Compound	Case	Functional	Remark	Result
amorphous SiO2 surface with an OH density of 4.1 nm⁻²	reaction O-[C3H9Si]* + HfCpCl3 → O-Hf(C5H5)Cl2* + [C3H9Si]Cl (HfCpCl3 = trichloro(cyclopentadienyl)hafnium) at a full inhibitor layer of (dimethylamino)trimethylsilane (bound by SiMe3(NMe2) + H* → SiC3H9* + C2H7N; 2.8 per nm²), 1.45 nm² cell	r2SCAN+rVV10	not checked against measurements; one patch of a glass that a learned potential made; the slab has a lower form	ΔE‡ relative to the separated reactants 1.43 eV; activation barrier from the adsorbed state 2.00 eV; final-state energy with products adsorbed, relative to reactants at infinite separation 0.15 eV; E(separated products) − E(separated reactants) 0.25 eV
bare W(110) surface	reaction Mo(NtBu)2(NMe2)2 → Mo(NtBu)(NMe2)2* + NtBu* (Mo(NtBu)2(NMe2)2 = bis(tert-butylimido)bis(dimethylamido)molybdenum) at a full inhibitor layer of pyridine (bound by pyridine → C5H4N* + ½ H2; 4.7 per nm²), less one molecule per cell,, 1.48 nm² cell	rev-vdW-DF2//r2SCAN+rVV10	not checked against measurements; from a constrained structure, not a true saddle; the inhibitors move aside, over an unknown barrier	ΔE‡ relative to the separated reactants 4.26 eV; activation barrier from the adsorbed state 5.29 eV; shift of the transition-state energy by the inhibitor, inhibited less uninhibited surface, each at its best site 8.72 eV
(0001) surface of β-Si3N4 with 6.0 OH and 6.0 NH groups per square nanometre	reaction O-H* + HfCl4 → O-HfCl3* + HCl at a full inhibitor layer of bis(dimethylamino)dimethylsilane (bound by SiMe2(NMe2)2 + H* → SiC4H12N* + C2H7N; 2.0 per nm²), less one molecule per cell,, 1.50 nm² cell	ωB97M-V//r2SCAN+rVV10	not checked against measurements; from a constrained structure, not a true saddle; the slab has a lower form	ΔE‡ relative to the separated reactants -0.25 eV; activation barrier from the adsorbed state 1.51 eV; shift of the transition-state energy by the inhibitor, inhibited less uninhibited surface, each at its best site -0.24 eV
bare Mo(110)	reaction MoOCl4 → MoOCl3* + Cl* at a full inhibitor layer of butanethiol (bound by BuSH → C4H9S* + ½ H2; 5.9 per nm²), less one molecule per cell,, 1.54 nm² cell	rev-vdW-DF2//r2SCAN+rVV10	not checked against measurements; an unconfirmed saddle; the inhibitors move aside, over an unknown barrier	ΔE‡ relative to the separated reactants -4.39 eV
hydroxylated m-ZrO2(-111) slab carrying 4.5 bridging OH per nm²	reaction O-[C6H11]* + Ru(EtCp)2 → O-Ru(EtCp)* + [C6H11]EtCp (Ru(EtCp)2 = bis(ethylcyclopentadienyl)ruthenium) at a full inhibitor layer of 3-hexyne (bound by hexyne + H* → C6H11*; 3.0 per nm²), less one molecule per cell,, 1.33 nm² cell	optB88-vdW//r2SCAN+rVV10	not checked against measurements; from a constrained structure, not a true saddle; the reference layer relaxed to a lower form	ΔE‡ relative to the separated reactants 2.18 eV; activation barrier from the adsorbed state 3.15 eV
amorphous Al2O3 with 7.2 OH per nm²	reaction Mo(C6H6)2 → Mo(C6H6)* + C6H6 at a full inhibitor layer of bis(dimethylamino)dimethylsilane (bound by SiMe2(NMe2)2 + H* → SiC4H12N* + C2H7N; 1.8 per nm²), 1.11 nm² cell	rev-vdW-DF2//r2SCAN+rVV10	not checked against measurements; a structure isn't fully relaxed; from a constrained structure, not a true saddle; one patch of a glass that a learned potential made; the slab has a lower form	ΔE‡ relative to the separated reactants 1.17 eV; shift of the transition-state energy by the inhibitor, inhibited less uninhibited surface, each at its best site 0.10 eV
hydrogenated amorphous silicon carbide (SiC:H) with 42% H (modelled as Si40C44H60)	reaction Si-Si + H2O → Si-OH + H-Si of one molecule with one Si-Si bond, lowest found in a search over such bonds	PBE0-D3(BJ) on r2SCAN+rVV10 geometries	barely checked against measurements; the glass is a bond-switching model; probably about 0.2 eV too low, to judge by coupled cluster on molecules	transition state energy ETS (referenced to the free gas and pristine glass) 1.42 eV
hydrogenated amorphous SiCN with 39 atomic percent hydrogen (simulated as Si36N22C28H54)	reaction Si-CH3 + H2S → Si-SH + CH4 of one molecule with one Si-CH3 bond, at one 1.87 Å bond picked as typical, with the attacked Si bonded to 1 H and 3 C, and the leaving C to 3 H and 1 Si at angles of 105°, 113° and 114° to the bond	r2SCAN on r2SCAN+rVV10 geometries	barely checked against measurements; the glass is a bond-switching model; probably about 0.2 eV too low, to judge by coupled cluster on molecules; the highest of 2 saddles	transition state energy ETS (referenced to the free gas and pristine glass) 2.31 eV; energy barrier relative to the most stable pre-reaction complex at the bond 2.30 eV
amorphous TiO2 surface with an OH density of 4.1 nm⁻²	reaction [C4H12NSi]* + Ru(tmm)(CO)3 → [C4H12NSi]Ru(tmm)(CO)2* + CO (Ru(tmm)(CO)3 = tricarbonyl(trimethylenemethane)ruthenium) at a full inhibitor layer of bis(dimethylamino)dimethylsilane (bound by SiMe2(NMe2)2 + H* → SiC4H12N* + C2H7N; 2.0 per nm²), less one molecule per cell,, 1.46 nm² cell	r2SCAN+rVV10	not checked against measurements; an unconfirmed saddle; one patch of a glass that a learned potential made	ΔE‡ relative to the separated reactants 1.50 eV; activation barrier from the adsorbed state 2.29 eV
O-terminated TiN(111) with 1 ML O on the sites of the next N layer and H on 1/3 of the O atoms	reaction O-H* + MoOCl4 → O-MoCl4(OH)*, 0.93 nm² cell	rev-vdW-DF2//r2SCAN+rVV10	r2SCAN+rVV10 missed its lab check on barriers	ΔE‡ relative to the separated reactants -0.87 eV
hydrogenated amorphous silicon nitride (SiN:H) with 20% H (modelled as Si44N62H26)	reaction Si-H + HF → Si-F + H2 of one molecule with one Si-H bond, at one 1.49 Å bond picked as typical, with the attacked Si bonded to 1 H and 3 N, and the leaving H to 1 Si	r2SCAN on r2SCAN+rVV10 geometries	barely checked against measurements; the glass is a bond-switching model; probably about 0.2 eV too low, to judge by coupled cluster on molecules	transition state energy ETS (referenced to the free gas and pristine glass) 1.52 eV; energy barrier relative to the most stable pre-reaction complex at the bond 1.91 eV
Al2SiO5 in the amorphous state	reaction Si-O + NH3 → Si-NH2 + H-O of one molecule with one Si-O bond, at one 1.57 Å bond picked as typical, with the attacked Si bonded to 4 O, and the leaving O to 1 Si and 1 Al at an angle of 162° to the bond	PBE0-D3(BJ) on r2SCAN+rVV10 geometries	barely checked against measurements; a learned potential made the glass; other bonds change too; probably about 0.2 eV too low, to judge by coupled cluster on molecules; the search is unsure in glasses with a metal; the attacked bond doesn't fully break	transition state energy ETS (referenced to the free gas and pristine glass) 1.99 eV
H-terminated Si(100)-(2×1), one H per surface dimer atom	reaction Si-H* + Hf(MeCp)2Me2 → Si-Me* + HfH(MeCp)2Me (Hf(MeCp)2Me2 = dimethylbis(methylcyclopentadienyl)hafnium), 1.18 nm² cell	rev-vdW-DF2//r2SCAN+rVV10	r2SCAN+rVV10 missed its lab check on barriers	ΔE‡ relative to the separated reactants 0.52 eV
bare Ru(0001)	reaction Hf(OtBu)4 → C16H35HfO4* + H* (by C-H scission; Hf(OtBu)4 = tetrakis(tert-butoxo)hafnium) at a full inhibitor layer of butanal (bound by butanal → C4H7O* + ½ H2; 3.8 per nm²), 1.57 nm² cell	optB88-vdW//r2SCAN+rVV10	not checked against measurements; the inhibitors move aside, over an unknown barrier	ΔE‡ relative to the separated reactants 0.48 eV; activation barrier from the adsorbed state 1.86 eV; shift of the transition-state energy by the inhibitor, inhibited less uninhibited surface, each at its best site 2.19 eV; final-state energy with products adsorbed, relative to reactants at infinite separation 0.39 eV
amorphous HfO2 surface with an OH density of 6.7 nm⁻²	reaction MoO2Cl2 → MoO2Cl* + Cl* at a full inhibitor layer of butylphosphonic acid (bound by BuPO3H2 + OH* → PC4H10O3* + H2O; 3.3 per nm²), less one molecule per cell,, 1.19 nm² cell	rev-vdW-DF2//r2SCAN+rVV10	not checked against measurements; one patch of a glass that a learned potential made	ΔE‡ relative to the separated reactants -0.49 eV; activation barrier from the adsorbed state 0.34 eV; shift of the transition-state energy by the inhibitor, inhibited less uninhibited surface, each at its best site 0.86 eV; final-state energy with products adsorbed, relative to reactants at infinite separation -0.85 eV
amorphous InGaZnO4 surface with an OH density of 6.9 nm⁻²	reaction O-[C3H9Si]* + HfCl4 → O-HfCl3* + [C3H9Si]Cl at a full inhibitor layer of (dimethylamino)trimethylsilane (bound by SiMe3(NMe2) + H* → SiC3H9* + C2H7N; 3.4 per nm²), less one molecule per cell,, 1.16 nm² cell	r2SCAN+rVV10	not checked against measurements; one patch of a glass that a learned potential made; the slab has a lower form	ΔE‡ relative to the separated reactants 0.50 eV; activation barrier from the adsorbed state 1.01 eV; final-state energy with products adsorbed, relative to reactants at infinite separation -1.02 eV
amorphous silicon oxyfluoride (SiOF) whose F atomic fraction is 7% (represented by Si36F8O68)	reaction Si-F + HCl → Si-Cl + HF of one molecule with one Si-F bond, mean over 3 typical bonds	r2SCAN+rVV10	barely checked against measurements; the glass is a bond-switching model; probably about 0.2 eV too low, to judge by coupled cluster on molecules	transition state energy ETS (referenced to the free gas and pristine glass) 1.55 eV; energy barrier relative to the most stable pre-reaction complex at the bond 1.92 eV
bare Cu(111) surface	reaction RuCp2 → C10H9Ru* + H* (by C-H scission; RuCp2 = bis(cyclopentadienyl)ruthenium) at a full inhibitor layer of 3-hexyne (bound by hexyne → C6H9* + ½ H2; 2.7 per nm²), 1.48 nm² cell	optB88-vdW//r2SCAN+rVV10	not checked against measurements; an unconfirmed saddle; the inhibitors move aside, over an unknown barrier	ΔE‡ relative to the separated reactants 1.44 eV; activation barrier from the adsorbed state 2.14 eV; shift of the transition-state energy by the inhibitor, inhibited less uninhibited surface, each at its best site 1.04 eV
OSG network (SiCOH) of composition Si27C18O45H54 with 1.5 silicon atoms per CH3 group	reaction Si-O + H2S → Si-SH + H-O of one molecule with one Si-O bond, at one 1.63 Å bond picked for a low transition state, with the attacked Si bonded to 4 O, and the leaving O to 2 Si at an angle of 126° to the bond	PBE0-D3(BJ) on r2SCAN+rVV10 geometries	barely checked against measurements; the glass is a bond-switching model; probably about 0.2 eV too low, to judge by coupled cluster on molecules	transition state energy ETS (referenced to the free gas and pristine glass) 1.42 eV; energy barrier relative to the most stable pre-reaction complex at the bond 1.79 eV
amorphous WO3 with an OH density of 4.1 nm⁻², as a model of native W oxide	reaction Ru(tmm)(CO)3 → Ru(tmm)(CO)2* + CO (Ru(tmm)(CO)3 = tricarbonyl(trimethylenemethane)ruthenium) at a full inhibitor layer of butylphosphonic acid (bound by BuPO3H2 + OH* → PC4H10O3* + H2O; 1.4 per nm²), less one molecule per cell,, 1.46 nm² cell	HSE06-D3(BJ)//r2SCAN+rVV10	not checked against measurements; an unconfirmed saddle; one patch of a glass that a learned potential made	ΔE‡ relative to the separated reactants 0.84 eV; activation barrier from the adsorbed state 1.70 eV; shift of the transition-state energy by the inhibitor, inhibited less uninhibited surface, each at its best site -0.21 eV
amorphous Hf2Si2O5N2	reaction Hf-N + NH3 → Hf-NH2 + H-N of one molecule with one Hf-N bond, at one 2.33 Å bond picked as typical, with the attacked Hf bonded to 6 O and 1 N, and the leaving N to 1 Si and 3 Hf at angles of 90°, 101° and 114° to the bond	rev-vdW-DF2 on r2SCAN+rVV10 geometries	barely checked against measurements; a learned potential made the glass; other bonds change too; probably about 0.2 eV too low, to judge by coupled cluster on molecules; the search is unsure in glasses with a metal; includes a lasting rearrangement of the glass	transition state energy ETS (referenced to the free gas and pristine glass) 2.07 eV